{"formula": "RuCpEt(CO)2 adsorbed on bare β-Mo2N(001)", "case": "molecularly adsorbed at 0.69 per nm²", "xc": "rev-vdW-DF2", "remark": "the same calculation in r2SCAN+rVV10 missed its lab check; partly dissociated, with a bond stretched by over 18%; the surface is metastable, as it has a lower form", "adsorption energy (negative if bound) [eV]": -3.10}
{"formula": "GeCl4 adsorbed on α-cristobalite SiO2(101) with 4.9 single silanols per nm²", "case": "coverage 0.61 per nm², intact", "xc": "ωB97M-V//r2SCAN+rVV10", "remark": "the same calculation in r2SCAN+rVV10 missed its lab check", "adsorption energy (negative if bound) [eV]": -0.47}
{"formula": "CH3C(CH2)CH3 on the (110) surface of tungsten", "xc": "optB88-vdW//rev-vdW-DF2", "remark": "the same calculation in rev-vdW-DF2 missed its lab check", "adsorption energy (negative if bound) [eV]": -1.58, "formation energy (against CH4(g) and H2(g)) [eV]": 1.69}
{"formula": "SiCl4 on amorphous Si3N4 (4.3 F and 4.3 NH per nm²)", "case": "molecularly adsorbed at 0.86 per nm²", "xc": "HSE06-D3//r2SCAN+rVV10", "remark": "not checked against measurements; one small patch, and a learned potential made the glass; the surface is metastable, as it has a lower form", "adsorption energy (negative if bound) [eV]": -0.60}
{"formula": "(dimethylamino)trimethylsilane adsorbed on clean Ir(111)", "case": "molecularly adsorbed at 0.98 per nm²", "xc": "r2SCAN+rVV10", "remark": "this method missed its lab check", "adsorption energy (negative if bound) [eV]": -1.42}
{"formula": "Zr(NEtMe)4 adsorbed on Si(100)-(2×1), with one F on each dimer atom", "case": "coverage 0.42 per nm², intact", "xc": "RPBE-D3//r2SCAN+rVV10", "remark": "not checked against measurements; partly dissociated, with a bond stretched by over 18%; at best metastable, as a reacted form is lower in r2SCAN+rVV10", "adsorption energy (negative if bound) [eV]": -1.08}
{"formula": "AlFI2/CoAl(110) with mixed Al/Co termination", "xc": "r2SCAN+rVV10//rev-vdW-DF2", "remark": "the same calculation in rev-vdW-DF2 missed its lab check; an adsorbate has partly split; some starts fell apart, so it may be short-lived; the slab's lower magnetic state isn't used", "adsorption energy (negative if bound) [eV]": -3.89, "formation energy (against Al(s), HF(g), HI(g) and H2(g)) [eV]": -7.04}
{"formula": "trisilylamine adsorbed on bare α-Al2O3(0001)", "case": "molecularly adsorbed at 0.73 per nm²", "xc": "r2SCAN+rVV10", "remark": "not checked against measurements; at best metastable, as a reacted form is lower in r2SCAN+rVV10", "adsorption energy (negative if bound) [eV]": -2.04}